DFT results

r2SCAN on HSE06 geometries predicts that the Mg_Ga-Si_Ga complex in β-gallium oxide (charge +1, spin 1/2, on the Ga site with 4 O at a mean 1.84 Å and the Ga site with 6 O at a mean 2.00 Å, about C1 symmetry, nucleus: Ga with 4 O at 1.82 to 1.86 Å, 3.27 Å from the atom with the most spin) (remark: the isotropic part lacks core polarization; in a test radical the isotropic part was over 25% off the all-electron value) has an isotropic hyperfine parameter a(⁶⁹Ga) of -7.46 MHz and an anisotropic part (A∥ − a_iso)/2 of the ⁶⁹Ga hyperfine interaction of 0.38 MHz.

DD-PBE0 on HSE06 geometries predicts that Be on Ga's site next to a vacancy of N in wurtzite GaN (space group P63mc) (charge +1, spin 1/2, about C3v symmetry, nucleus: Ga with 4 N at 1.94 to 1.97 Å, 5.26 Å from the atom with the most spin, mean of 3 alike) (remark: this charge is never the stable one; rough, as it's sensitive to the k-mesh; the isotropic part lacks core polarization) has an isotropic hyperfine parameter a(⁶⁹Ga) of 14.9 MHz and an anisotropic part (A∥ − a_iso)/2 of the ⁶⁹Ga hyperfine interaction of 0.55 MHz.

HSE06 predicts that the B_Ga-Vac_As complex in gallium arsenide (charge 0, spin 1/2, about Cs symmetry, nucleus: Ga with 4 As at 2.45 to 2.49 Å, 3.92 Å from the atom with the most spin, mean of 2 alike) (remark: this charge is never the stable one; the isotropic part lacks core polarization) has an isotropic hyperfine parameter a(⁶⁹Ga) of 48.9 MHz and an anisotropic part (A∥ − a_iso)/2 of the ⁶⁹Ga hyperfine interaction of 1.25 MHz.